Simulation summary

At the r²SCAN+rVV10 level, Ti2NiTe4 (C2/m, no. 12) shows a cell volume per atom of 22.8 Å3/atom. At the VASP (PBEsol) level, WS2 doped to 10^20.62 cm⁻³ with phosphorus and grown at 1100 °C in 10^0 bar of hydrogen with the anion chemical potential a fraction 0.75 of the way from the anion-poor to the anion-rich limit (remark: hydrogen from H2 or its compound with the anion, whichever gives it the lower chemical potential; in holes, at the solubility limit) shows a common logarithm of the doping limit per cubic centimetre of 17.92. According to VASP (PBEsol with hybrid band edges), sodium-doped SnS with a dopant concentration of 10^20.2 cm⁻³, grown at 700 °C and anion share 0.45 has a log10 hole carrier concentration (cm-3) of 20.20, a thermal ionisation energy of the acceptor of 0.00140 eV, a log10 of the compensating charge density in cm⁻³ of 17.77, a solid solubility as log10(atoms/cm³) of 20.41 and a μ − μ_sat of -0.101 eV. According to r2SCAN meta-GGA, Sm3Sc3Pd2Pt (P-62m) (remark: 4f moments left out; the magnetic order is undecided) has a largest atom-resolved magnetic moment of 0.07 μ_B, a net magnetization of 0.04 T, an absolute value of the spin polarization at E_F of 5 % and a ferromagnetic stabilization energy relative to the lowest competing magnetic order of 1 meV per magnetic atom.